Computed values

MgFe2O4 [Imma] by GGA-PBEsol => formation energy -1.74 eV per atom [lab value: MgFe2O4 (magnesioferrite, inverse spinel, Fd-3m): formation enthalpy = -2.1135 eV/atom (298 K)]
BePbPSb [Cc] by HSE => formation energy 0.01 eV per atom
CoNiB2 [Pmc21] by DFT-LDA => formation energy -0.44 eV per atom
SmRuGe [P4/nmm] by GGA-PBEsol => formation energy -0.61 eV per atom
ordered Hf0.25Zr0.75O2 [C2/m] by AM05 (remark: doubtful: it includes the strain energy of another functional's geometry) => formation energy -3.57 eV per atom
Tl2CoSnTe4 [I-42m] by MACE-MPA-0 (machine-learned potential) => formation energy -0.16 eV per atom
Ag8Li [P-3m1] by SG4 => formation energy -0.03 eV per atom
WMo2Te6 [C2/m] by PET-OMat-S (machine-learned potential) (remark: doubtful: it includes the strain energy of another functional's geometry) => formation energy -0.13 eV per atom
Ge2Si [I4/mmm] by TPSS (remark: doubtful: it includes the strain energy of another functional's geometry) => formation energy 0.37 eV per atom
GeS [P21/m] by TM (remark: doubtful: it includes the strain energy of another functional's geometry) => formation energy -0.31 eV per atom [lab value: GeS (orthorhombic, Pnma): formation enthalpy = -69 kJ/mol]
NbNi4Co [F-43m] by r²SCAN => formation energy -0.16 eV per atom
Cr3C2 [Cmcm] by DFT-LDA (remark: doubtful: it includes the strain energy of another functional's geometry) => formation energy -0.21 eV per atom [lab value: Cr3C2 (orthorhombic, Pnma): formation enthalpy = -87.8 kJ/mol, or -0.182 eV/atom (298 K)]